{"formula": "transition state of the gas-phase ligand exchange Ta((CH3)3CN)(N(CH3)2)3 + Al(CH3)3 → Ta((CH3)3CN)(N(CH3)2)2(CH3) + Al(N(CH3)2)(CH3)2", "case": "via the spin-singlet route", "xc": "ωB97X-D3(BJ)", "magnitude of the imaginary wavenumber [1/cm]": 134, "internuclear distance R(Ta–Al) of the additional bond between the two reactant fragments [Å]": 2.72, "Mayer bond order of the additional Ta–Al bond between the two reactants": 0.17, "internuclear distance R(N–Al) of the additional bond between the two reactant fragments [Å]": 1.98, "Mayer bond order of the additional N–Al bond between the two reactants": 0.59, "Hirshfeld partial charge summed over the first reactant's atoms [e]": 0.16}
{"formula": "transition state for formation of W(SiH3)(CH3)5 and CH4 from W(CH3)6 and SiH4 by homogeneous vapor-phase silylation", "case": "via the spin-singlet route", "xc": "ωB97X-D3(BJ)", "magnitude of the imaginary wavenumber [1/cm]": 744, "internuclear distance R(W–H) of the additional bond between the two reactant fragments [Å]": 1.79, "Mayer bond order of the additional W–H bond between the two reactants": 0.33, "internuclear distance R(C–Si) of the additional bond between the two reactant fragments [Å]": 2.71, "Mayer bond order of the additional C–Si bond between the two reactants": 0.14, "Hirshfeld partial charge summed over the first reactant's atoms [e]": -0.02}
{"formula": "gas-phase transition state en route from WOCl4 and HF to the addition product W(OH)Cl4F", "case": "via the spin-singlet route", "xc": "ωB97X-D3(BJ)", "magnitude of the imaginary wavenumber [1/cm]": 1178, "Hirshfeld partial charge summed over the first reactant's atoms [e]": 0.03}
{"formula": "transition state of the gas-phase abstraction Ru(chd)(CO)3 + O → Ru(cyclo[CH2CHCHCHCHCH])(CO)3 + OH", "case": "triplet path; chd: 1,3-cyclohexadiene", "xc": "ωB97X-D3(BJ)", "magnitude of the imaginary wavenumber [1/cm]": 1664, "internuclear distance R(Ru–O) of the additional bond between the two reactant fragments [Å]": 1.99, "Mayer bond order of the additional Ru–O bond between the two reactants": 0.86, "Hirshfeld partial charge summed over the first reactant's atoms [e]": 0.35, "Nα − Nβ on the first reactant fragment": 1.33}